{"compound": "SrLa2Se4", "space_group": "I-42d", "method": "r2SCAN+rVV10", "lattice thermal conductivity in its best direction at 300 K by the Boltzmann equation in r2SCAN [W/(m K)]": 1.79}
{"compound": "AgCuInGaTe4", "space_group": "I-4", "method": "r2SCAN+rVV10", "lattice thermal conductivity in its best direction at 300 K by the Boltzmann equation in r2SCAN [W/(m K)]": 3.67}
{"compound": "ordered CdGeAs0.5P1.5", "space_group": "C2", "method": "DFT-r2SCAN", "lattice thermal conductivity in its best direction at 300 K by the Boltzmann equation in r2SCAN [W/(m K)]": 11.26}
{"compound": "tetragonal Sr2ZnMoO6", "method": "DFT-r2SCAN", "lattice thermal conductivity in its best direction at 300 K by the Boltzmann equation in r2SCAN [W/(m K)]": 1.94}